Calculated properties

Ga1 Ir1 O6 Sr2 (C2/m, monoclinic) by r²SCAN => magnitude of the Ir spin magnetic moment with spin-orbit coupling 0.65 μ_B